Computed values

According to r2SCAN+rVV10, walstromite (BaCa$_2$Si$_3$O$_9$) has an incompressibility of 91 GPa.

At the DFT (r2SCAN) level, Hf$_3$TiC$_4$ (hafnium titanium carbide) in R-3m, no. 166 shows an incompressibility of 246 GPa.

At the DFT (r2SCAN) level, LaIn$_2$Br$_5$ (lanthanum indium bromide) in Pnma, no. 62 shows an incompressibility of 19 GPa.

At the r2SCAN+U level, ZnFe(CO$_3$)$_2$ in R-3, no. 148 shows an incompressibility of 130 GPa.

According to DFT (r2SCAN), MnGaAl intermetallic in P4/nmm, no. 129 has an incompressibility of 108 GPa.

At the DFT (r2SCAN) level, Ta2NbC2 in C2/c shows an incompressibility of 255 GPa.

At the r2SCAN+rVV10 level, barium bromate in C2/c, no. 15 shows an incompressibility of 24 GPa.

At the DFT (r2SCAN) level, Li$_2$SiS$_3$ in Cmc2$_1$, no. 36 shows an incompressibility of 39 GPa.